{"compound": "GaMo2Si", "space_group": "P63/mmc", "method": "GGA-PBEsol", "atomic volume [Å³ per atom]": 15.9}
{"compound": "AgGa3PdRhY3", "space_group": "P-6", "system": "+0.75% strain applied along the [11-20] axis", "method": "HSE", "theoretical band gap [eV]": 0.00}
{"compound": "CdCl6RbSb", "space_group": "P312", "method": "HSE", "atomic volume [Å³ per atom]": 33.6}
{"compound": "AuLi2", "space_group": "I41/amd", "method": "GGA-PBEsol", "ΔHf [eV per atom]": -0.41}
{"compound": "CS2", "space_group": "P42/mnm", "method": "r2SCAN+rVV10", "theoretical smallest valence-to-conduction band gap at the same k-point [eV]": 3.117}
{"compound": "BaBi2HfO6", "space_group": "R3", "method": "r²SCAN", "remark": "doubtful", "harmonic average of the effective mass of holes over crystal directions [m_e]": 2.087}
{"compound": "TlRhS2", "space_group": "R3m", "method": "r²SCAN", "atomic volume [Å³ per atom]": 20.4}
{"compound": "Al6BGaN8", "space_group": "P3m1", "system": "in the InAl6BN8 lattice", "method": "rev-vdW-DF2", "harmonic average of the effective mass of holes over crystal directions [m_e]": 0.736}
{"compound": "Au3In2Ni4", "space_group": "C2/m", "system": "(001)-plane biaxial strain: +1%", "method": "r²SCAN", "maximum distance from In to its first-shell neighbors [Å]": 2.912, "out-of-plane strain normal to (001) [%]": -1.041}
{"compound": "CaHO2V", "space_group": "P4/mmm", "method": "HSE", "ΔHf [eV per atom]": -2.28}
{"compound": "Ga3Al3P4N2", "space_group": "P3m1", "method": "PBEsol+SOC", "GH [GPa]": 52.59, "Young's modulus (Voigt–Reuss–Hill average) [GPa]": 134.9, "c11 [GPa]": 173.8, "c12 [GPa]": 68.04, "c13 [GPa]": 55.55, "c33 [GPa]": 229.1}
{"compound": "Cr3Ge2V3", "space_group": "R32", "method": "DFT-LDA", "DOS near EF (about ±0.2 eV) [states/eV per atom]": 0.505}
{"compound": "InPt3Sc4", "space_group": "R-3m", "method": "GGA-PBEsol", "remark": "without LO-TO splitting", "highest phonon wavenumber at q = 0 (without LO–TO splitting) [cm-1]": 248}
{"compound": "BiCZr6", "space_group": "R-3", "method": "HISS", "atomic volume [Å³ per atom]": 21.2}
{"compound": "AgAu3Ga4O8", "space_group": "R-3m", "method": "MACE-MPA-0 (machine-learned potential)", "GH [GPa]": 48.53, "Young's modulus (Voigt–Reuss–Hill average) [GPa]": 129.2, "c11 [GPa]": 183.8, "c12 [GPa]": 76.60, "c13 [GPa]": 80.92, "c33 [GPa]": 351.9}
{"compound": "Hf2CAs", "space_group": "P63/mmc", "system": "+2% biaxial strain in the (0001) plane", "method": "SCAN", "DOS near EF (about ±0.2 eV) [states/eV per atom]": 0.414}